Calculations on a stack of HfO2 on GaAs(110) (interface 2, the lower (110) face of GaAs against HfO2) with TASK (remark: one small model of the interface; the same calculation in HSE06 missed its lab check) yield an energy by which the VBM of amorphous HfO2 lies below the VBM of GaAs of 2.73 eV and a height of the amorphous HfO2 conduction band edge above that of GaAs of 1.02 eV.
Calculations on a stack of amorphous SiO2 on β-Ga2O3(010) (int. 1) with DFT-HSE06 (remark: one small model of the interface; this method missed its lab check) yield a valence band offset (VBM of β-Ga2O3 less that of amorphous SiO2) of 0.54 eV and a conduction band offset (CBM of amorphous SiO2 less that of β-Ga2O3) of 2.73 eV.
With HISS, we obtain for a stack of Al2O3 on In-terminated InAs(001) (interface 1, the upper cation-terminated (001) face of InAs against Al2O3) (remark: one small model of the interface; the same calculation in HSE06 missed its lab check) an energy by which the VBM of amorphous Al2O3 lies below the VBM of InAs of 2.85 eV and a height of the amorphous Al2O3 conduction band edge above that of InAs of 3.10 eV.
With HSE06 on r²SCAN+rVV10 geometries, we obtain for monolayer BN on a polar monolayer of CuInP2Se6 (√7×√7 on 1×1 cells, rotated by 19°, the polar layer strained to fit, the polar layer's dipole towards BN, which lies on its side with the Cu) (remark: not checked against measurements) a VB offset (positive when the BN edge lies above the polar layer's) of -0.539 eV, an energy of the highest BN valence state with respect to the vacuum underneath the polar layer of -7.121 eV, a CBO (BN CBM minus polar-layer CBM) of 3.717 eV and a conduction band minimum of BN relative to the vacuum level below the polar layer of -1.098 eV.
Calculations on single-layer Bi2Se3 on top of polar single-layer α-In2Se3 (1×1 stacked on 1×1, lattice mismatch accommodated by straining the polar layer, polarized away from Bi2Se3 with its sixfold-coordinated side in contact) with rev-vdW-DF2 (remark: not checked against measurements) yield a VB offset (positive when the Bi2Se3 edge lies above the polar layer's) of 0.435 eV, an energy of the highest Bi2Se3 valence state with respect to the vacuum underneath the polar layer of -5.053 eV, a CBO (Bi2Se3 CBM minus polar-layer CBM) of 0.385 eV and a conduction band minimum of Bi2Se3 relative to the vacuum level below the polar layer of -4.262 eV.
With r²SCAN+rVV10, we obtain for monolayer PtS2 on a polar monolayer of α-In2Se3-type Ga2S3 (1×1 on 1×1 cells, the polar layer strained to fit, the polar layer's dipole away from PtS2, which lies on its sixfold side) (remark: not checked against measurements) a VB offset (positive when the PtS2 edge lies above the polar layer's) of 0.636 eV, an energy of the highest PtS2 valence state with respect to the vacuum underneath the polar layer of -4.769 eV, a CBO (PtS2 CBM minus polar-layer CBM) of 0.434 eV and a conduction band minimum of PtS2 relative to the vacuum level below the polar layer of -2.850 eV.
With DFT-HSE06, we obtain for a stack of HfO2/SiO2 on Si(001) (interface 1, the upper (001) face of Si against SiO2) (remark: one small model of the interface; this method missed its lab check) a VBO (VBM of Si minus VBM of amorphous SiO2) of 3.95 eV and a conduction band step going from Si up to amorphous SiO2 of 2.39 eV.
Calculations on the ML BN/ML In2Te3 vdW heterostructure (In2Te3 in the polar α-In2Se3 phase) (√3×√3 on 1×1 cells, rotated by 30°, the polar layer strained to fit, the polar layer's dipole towards BN, which lies on its fourfold side) with r²SCAN+rVV10 (remark: not checked against measurements) yield a VB offset (positive when the BN edge lies above the polar layer's) of -1.471 eV and an energy of the highest BN valence state with respect to the vacuum underneath the polar layer of -7.267 eV.
With TASK, we obtain for a stack of nitrided SiO2 on Si(001) (int. 2) (remark: one small model of the interface; the same calculation in HSE06 missed its lab check) a VBO (VBM of Si minus VBM of amorphous SiO2) of 3.57 eV and a conduction band step going from Si up to amorphous SiO2 of 3.92 eV.
With HISS, we obtain for a stack of SiO2 on the polar faces of Al0.25Ga0.75N (interface 2, the N face, (000-1), of Al0.25Ga0.75N against SiO2) (remark: one small model of the interface; the same calculation in HSE06 missed its lab check) an energy by which the VBM of amorphous SiO2 lies below the VBM of Al0.25Ga0.75N of 1.07 eV and a height of the amorphous SiO2 conduction band edge above that of Al0.25Ga0.75N of 2.87 eV.
Calculations on a stack of Si3N4 on the polar faces of GaN (interface 1, the Ga face, (0001), of GaN against Si3N4) with HISS (remark: one small model of the interface; the same calculation in HSE06 missed its lab check) yield an energy by which the VBM of amorphous Si3N4 lies below the VBM of GaN of -0.43 eV and a height of the amorphous Si3N4 conduction band edge above that of GaN of 1.65 eV.
Calculations on the ML SnS2/ML Ga2S3 vdW heterostructure (Ga2S3 in the polar α-In2Se3 phase) (SnS2 (1×1) on the four-coordinate face of the polar monolayer (1×1), the latter strained to match and polarized toward the interface) with rev-vdW-DF2 (remark: not checked against measurements) yield a VB offset (positive when the SnS2 edge lies above the polar layer's) of -1.165 eV, an energy of the highest SnS2 valence state with respect to the vacuum underneath the polar layer of -8.216 eV, a CBO (SnS2 CBM minus polar-layer CBM) of -1.399 eV and a conduction band minimum of SnS2 relative to the vacuum level below the polar layer of -6.706 eV.
With TASK, we obtain for a stack of Hf0.5Zr0.5O2/SiO2 on Si(001) (interface 2, the first interface of SiO2 with Hf0.5Zr0.5O2) (remark: one small model of the interface; the same calculation in HSE06 missed its lab check) a VBO, E_VBM(a-SiO2) − E_VBM(a-Hf0.5Zr0.5O2) of -0.39 eV and a ΔE_C = E_C(a-Hf0.5Zr0.5O2) − E_C(a-SiO2) of -3.12 eV.
Calculations on a stack of amorphous HfO2 on amorphous SiO2 (model 2) (int. 1) with DFT-r2SCAN (remark: one small model of the interface; the same calculation in HSE06 missed its lab check) yield a VBO, E_VBM(a-HfO2) − E_VBM(a-SiO2) of 0.83 eV and a ΔE_C = E_C(a-SiO2) − E_C(a-HfO2) of 1.09 eV.
Calculations on a bilayer heterojunction with a HfSe2 top layer and a polar CuInP2Se6 bottom layer (√3×√3/1×1 supercell, twist angle 30°, polar layer strained to match, its polarization pointing toward HfSe2, which is on its Cu side) with rev-vdW-DF2 with spin-orbit coupling (remark: not checked against measurements) yield a VB offset (positive when the HfSe2 edge lies above the polar layer's) of 0.171 eV, an energy of the highest HfSe2 valence state with respect to the vacuum underneath the polar layer of -5.703 eV, a CBO (HfSe2 CBM minus polar-layer CBM) of -0.437 eV and a conduction band minimum of HfSe2 relative to the vacuum level below the polar layer of -5.390 eV.
Calculations on a stack of Al2O3 on 4H-SiC(0001) (interface 1, the Si face, (0001), of 4H-SiC against Al2O3) with DFT-r2SCAN (remark: one small model of the interface; the same calculation in HSE06 missed its lab check) yield a valence band offset (VBM of 4H-SiC less that of amorphous Al2O3) of 1.22 eV and a conduction band offset (CBM of amorphous Al2O3 less that of 4H-SiC) of 0.55 eV.
Calculations on a bilayer heterojunction with a MoS2 top layer and a polar CuInP2Se6 bottom layer (2×2-on-1×1 interface, polar layer strained to the common lattice, with both its dipole and its Cu side facing away from MoS2) with rev-vdW-DF2 (remark: not checked against measurements) yield a VB offset (positive when the MoS2 edge lies above the polar layer's) of -0.286 eV, an energy of the highest MoS2 valence state with respect to the vacuum underneath the polar layer of -5.701 eV, a CBO (MoS2 CBM minus polar-layer CBM) of 0.416 eV and a conduction band minimum of MoS2 relative to the vacuum level below the polar layer of -3.974 eV.
Calculations on a GeO2 film on Ge(001) (int. 2) with TASK (remark: one small model of the interface; the same calculation in HSE06 missed its lab check) yield a VBO (VBM of Ge minus VBM of amorphous GeO2) of 2.77 eV and a conduction band step going from Ge up to amorphous GeO2 of 1.73 eV.
With TASK, we obtain for a stack of pseudomorphic Si on Si0.75Ge0.25(001) (int. 1) (remark: the same calculation in HSE06 missed its lab check) a valence band offset (VBM of Si0.75Ge0.25 less that of Si) of 0.14 eV.
Calculations on a stack of amorphous Al2O3 on SnO(001) (int. 2) with TASK (remark: one small model of the interface; the same calculation in HSE06 missed its lab check) yield an energy by which the VBM of amorphous Al2O3 lies below the VBM of SnO of 3.00 eV and a height of the amorphous Al2O3 conduction band edge above that of SnO of 2.68 eV.
Calculations on a stack of SiO2 on 4H-SiC(1-100) (interface 1) with TASK (remark: one small model of the interface; the same calculation in HSE06 missed its lab check) yield a valence band offset (VBM of 4H-SiC less that of amorphous SiO2) of 1.96 eV and a conduction band offset (CBM of amorphous SiO2 less that of 4H-SiC) of 3.58 eV.
With optB86b-vdW, we obtain for a bilayer heterojunction with a PtSe2 top layer and a polar CuInP2Se6 bottom layer (√3×√3 PtSe2 on the Cu-free side of the 1×1 polar layer, rotated 30°, polar layer strained to match and polarized away from the interface) (remark: not checked against measurements) a VB offset (positive when the PtSe2 edge lies above the polar layer's) of 0.284 eV and an energy of the highest PtSe2 valence state with respect to the vacuum underneath the polar layer of -5.246 eV.
Calculations on a stack of SiO2 on Si0.75Ge0.25(001) strained to Si (int. 2) with DFT-r2SCAN (remark: one small model of the interface; the alloy is an ordered stand-in; the same calculation in HSE06 missed its lab check) yield an energy by which the VBM of amorphous SiO2 lies below the VBM of Si0.75Ge0.25 of 3.76 eV and a height of the amorphous SiO2 conduction band edge above that of Si0.75Ge0.25 of 2.03 eV.
With TASK, we obtain for a stack of orthorhombic Hf0.5Zr0.5O2(100) on amorphous Al2O3 (int. 2) (remark: one small model of the interface; the same calculation in HSE06 missed its lab check) a valence band offset (VBM of orthorhombic Hf0.5Zr0.5O2 less that of amorphous Al2O3) of -0.56 eV and a conduction band offset (CBM of amorphous Al2O3 less that of orthorhombic Hf0.5Zr0.5O2) of 1.48 eV.
With HISS, we obtain for a stack of SiO2 on Si0.5Ge0.5(001) strained to Si (int. 2) (remark: one small model of the interface; the alloy is an ordered stand-in; the same calculation in HSE06 missed its lab check) an energy by which the VBM of amorphous SiO2 lies below the VBM of Si0.5Ge0.5 of 5.21 eV and a height of the amorphous SiO2 conduction band edge above that of Si0.5Ge0.5 of 2.35 eV.
Calculations on a bilayer heterojunction with a GaS top layer and a polar CuInP2S6 bottom layer (√3×√3 GaS on the Cu-free side of the 1×1 polar layer, rotated 30°, polar layer strained to match and polarized away from the interface) with r²SCAN+rVV10 (remark: not checked against measurements) yield a VB offset (positive when the GaS edge lies above the polar layer's) of 0.180 eV, an energy of the highest GaS valence state with respect to the vacuum underneath the polar layer of -5.925 eV, a CBO (GaS CBM minus polar-layer CBM) of 0.986 eV and a conduction band minimum of GaS relative to the vacuum level below the polar layer of -3.214 eV.
Calculations on a stack of amorphous Al2O3 on monolayer WSe2 (int. 2) with r²SCAN+rVV10 (remark: one small model of the interface; the same calculation in HSE06 missed its lab check) yield a valence band offset (VBM of monolayer WSe2 less that of amorphous Al2O3) of 1.53 eV and a conduction band offset (CBM of amorphous Al2O3 less that of monolayer WSe2) of 1.36 eV.
Calculations on a stack of Al2O3 on As-terminated In0.5Ga0.5As(001) (interface 2, the lower As-terminated (001) face of In0.5Ga0.5As against Al2O3) with DFT-HSE06 (remark: one small model of the interface; the alloy is an ordered stand-in; this method missed its lab check) yield an energy by which the VBM of amorphous Al2O3 lies below the VBM of In0.5Ga0.5As of 3.58 eV and a height of the amorphous Al2O3 conduction band edge above that of In0.5Ga0.5As of 1.34 eV.
With DFT-HSE06, we obtain for an amorphous Al2O3/amorphous In3GaZn2O8 heterostructure (int. 2) (remark: one small model of the interface; this method missed its lab check) a VBO, E_VBM(a-In3GaZn2O8) − E_VBM(a-Al2O3) of 0.51 eV and a ΔE_C = E_C(a-Al2O3) − E_C(a-In3GaZn2O8) of 2.66 eV.
With HISS, we obtain for a stack of Al2O3 on Ge(001) (interface 2, the lower (001) face of Ge against Al2O3) (remark: one small model of the interface; the same calculation in HSE06 missed its lab check) a VBO (VBM of Ge minus VBM of amorphous Al2O3) of 2.70 eV and a conduction band step going from Ge up to amorphous Al2O3 of 2.88 eV.
With HISS, we obtain for a stack of ZrO2/SiO2 on Si(001) (interface 2, the first interface of SiO2 with ZrO2) (remark: one small model of the interface; the same calculation in HSE06 missed its lab check) a VBO, E_VBM(a-SiO2) − E_VBM(a-ZrO2) of -0.46 eV and a ΔE_C = E_C(a-ZrO2) − E_C(a-SiO2) of -2.22 eV.
With r²SCAN+rVV10, we obtain for a stack of amorphous HfO2 on monolayer WSe2 (int. 1) (remark: one small model of the interface; the same calculation in HSE06 missed its lab check) a valence band offset (VBM of monolayer WSe2 less that of amorphous HfO2) of 1.81 eV and a conduction band offset (CBM of amorphous HfO2 less that of monolayer WSe2) of 1.20 eV.